Calculated properties

Ti$_{4}$C$_{5}$ (I4/m) / DFT-PBEsol / lowest optical phonon at the zone centre (negative if imaginary): 275.9 cm⁻¹
Zn$_{3}$Ge (Pm$\bar{3}$m) / PET-OMAD-S (machine-learned potential) / lowest optical phonon at the zone centre (negative if imaginary): 74.98 cm⁻¹
Nb$_{2}$TaMo (Pmmm) / DFT (LDA) / lowest optical phonon at the zone centre (negative if imaginary): 148.1 cm⁻¹
TaRu3Ge2 (P4/mmm), +0.8% uniaxial strain along [001] / DFT-r2SCAN / lowest optical phonon at the zone centre (negative if imaginary): 79.37 cm⁻¹
LiYCl$_{4}$ (C2/m), ε_[010] = -1%, uniaxial / HSE06+D3 / lowest optical phonon at the zone centre (negative if imaginary): 70.19 cm⁻¹
ZrCoNiZn (F-43m), -0.5% uniaxial strain along [111] / DFT-HSE06 / lowest optical phonon at the zone centre (negative if imaginary): 166.3 cm⁻¹
RbAlPH (P6$_{3}$mc), -3% biaxial strain parallel to (0001) / DFT-PBEsol / lowest optical phonon at the zone centre (negative if imaginary): 63.14 cm⁻¹
CaMnF$_{6}$ (R$\bar{3}$) / DFT-r2SCAN (remark: doubtful: two programs disagree under PBEsol) / lowest optical phonon at the zone centre (negative if imaginary): 106.5 cm⁻¹
NbNiCuIn (F$\bar{4}$3m) / PET-OMat-S (machine-learned potential) / lowest optical phonon at the zone centre (negative if imaginary): 139.0 cm⁻¹
HfNiCuIn (F$\bar{4}$3m), -2% biaxial strain parallel to (001) / DFT-r2SCAN / lowest optical phonon at the zone centre (negative if imaginary): 132.0 cm⁻¹
TaNb$_{5}$ (C2/m) / DFT-PBEsol / lowest optical phonon at the zone centre (negative if imaginary): 103.4 cm⁻¹
Cs$_{2}$KMoF$_{6}$ (Fm$\bar{3}$m) / DFT-r2SCAN / lowest optical phonon at the zone centre (negative if imaginary): 45.16 cm⁻¹
LaIrPt (Imma) / optB88-vdW / lowest optical phonon at the zone centre (negative if imaginary): 57.52 cm⁻¹
CoNi$_{7}$ (Fm$\bar{3}$m), with the lattice vectors of CoIr$_{7}$ / DFT-PBEsol / lowest optical phonon at the zone centre (negative if imaginary): 78.95 cm⁻¹
Ga$_{3}$P$_{2}$As (I$\bar{4}$m2), (001)-plane biaxial strain: -3%, cell clamped out of plane / GFN1-xTB (tight binding) / lowest optical phonon at the zone centre (negative if imaginary): 63.77 cm⁻¹
SnGe$_{6}$Si (P3m1) / PET-OMat-S (machine-learned potential) / lowest optical phonon at the zone centre (negative if imaginary): 41.77 cm⁻¹